Simulation summary

formula; symmetry; method; total magnetic moment per atom [μB per atom]
Sc₃CdO; Pm-3m; DFT (r2SCAN); 0.00